GGA-PBE run on ordered Ge0.25Si0.75 (space group Cmcm, orthorhombic), P_Si (next to 2 Ge and 2 Si), P doping level: 8.33% finished: calculated energy separation between the highest filled and lowest empty states = 0.000 eV
GGA-PBEsol run on layered lithium cobaltate (space group R-3m, rhombohedral), Va_Li^{0}, 28-atom supercell finished: calculated energy separation between the highest filled and lowest empty states = 0.000 eV
HSE06@PBE run on CsBe2BO3F2 (space group R32), neutral Be interstitial, 36-atom cell finished: calculated energy separation between the highest filled and lowest empty states = 3.724 eV
DFT-LDA run on In2Ga3AlAs6 (space group Pm, monoclinic), Va_In^{0} (site 1 of 2), 24-atom supercell finished: calculated energy separation between the highest filled and lowest empty states = 0.000 eV
HSE run on Ge3As4 (space group P31c), neutral Ge vacancy (site 2 of 2), 28-atom cell finished: calculated energy separation between the highest filled and lowest empty states = 0.108 eV
DFT-LDA run on ordered Sc0.75Al0.25N (space group Pmmm, orthorhombic), S_N (site 2 of 3), biaxially strained by +0.75% in the (100) plane ({110} in cubic notation), substituted fraction 1/16 finished: calculated energy separation between the highest filled and lowest empty states = 0.000 eV
GGA-PBE run on GeSi2 (space group P3m1, trigonal), Va_Si^{0} (site 5 of 8), 48-atom supercell finished: calculated energy separation between the highest filled and lowest empty states = 0.000 eV
GGA-PBEsol run on graphite (C) (space group P63/mmc), neutral O interstitial, 36-atom cell finished: calculated energy separation between the highest filled and lowest empty states = 0.000 eV
DFT-LDA run on ordered In0.75Al0.25P0.25As0.75 (space group R3m, rhombohedral), Mg_In (next to 3 As and 1 P), Mg doping level: 16.7% finished: calculated energy separation between the highest filled and lowest empty states = 0.000 eV
PBE+D3 run on InGa2P2As (space group P3m1, trigonal), Si_P (next to 3 Ga and 1 In), Si doping level: 25% finished: calculated energy separation between the highest filled and lowest empty states = 0.000 eV
PBEsol+D3(BJ) run on In5As3Sb2 (space group Cm), neutral As-on-Sb antisite (site 1 of 2), 30-atom cell finished: calculated energy separation between the highest filled and lowest empty states = 0.000 eV
HSE run on InAlP2 (space group P-4m2), neutral In-on-Al antisite, 32-atom cell finished: calculated energy separation between the highest filled and lowest empty states = 2.164 eV